First-principles data

Cl-terminated monoclinic HfO$_{2}$($\bar{1}$11) (2.3 terminal and 6.9 bridging Cl nm⁻²), reaction Mo(CO)6 → Mo(CO)5* + CO, supercell area of 1.31 nm² / r2SCAN+rVV10 (remark: includes the strain of a crowded layer) / Bader charge of the reacting Cl atom at the transition state: -0.69 e / Bader charge of the reacting Mo atom at the transition state: 1.41 e / Bader charge of the reacting C atom at the transition state: 1.16 e
clean W(110), W(CO)6 adsorbed on a full inhibitor layer of aniline (bound by aniline → C6H6N* + ½ H2; 2.7 per nm²), less one molecule per cell,, A = 1.48 nm², P = 10 Pa / transition-state theory on rev-vdW-DF2//r2SCAN+rVV10 (remark: not checked against measurements; with estimated vibrations) / log10 of the equilibrium fractional coverage by the intact molecule at 250 °C, ignoring reactions: -11.2
methylated amorphous SiO2 (a model of SiOCH), with 2.8 Si-CH3 and 1.4 OH per nm², reaction CCTBA → Co2(CO)5(C6H10)* + CO (CCTBA = dicobalt hexacarbonyl tert-butylacetylene) at a full inhibitor layer of (dimethylamino)trimethylsilane (bound by SiMe3(NMe2) + H* → SiC3H9* + C2H7N; 0.7 per nm²), 1.45 nm² cell, gas at 10 Pa / transition-state theory on optB88-vdW//r2SCAN+rVV10 (remark: not checked against measurements; its electronic state is in doubt; one patch of a glass that a learned potential made; the slab may have a lower form; with estimated vibrations) / log10 of the reverse rate constant in s⁻¹ at 250 °C: 7.0
clean Ru(0001), reaction Cu(dmap)2 → Cu(dmap)* + dmap* (Cu(dmap)2 = bis(1-dimethylamino-2-propoxo)copper), A = 1.57 nm², P = 10 Pa / transition-state theory on optB88-vdW//r2SCAN+rVV10 (remark: r2SCAN+rVV10 missed its lab check on sticking probabilities; a higher saddle may lie on the way; the adsorbed molecule has a nearly broken bond; with estimated vibrations) / log10 of the rate constant from the adsorbed state in s⁻¹ at 250 °C: 1.9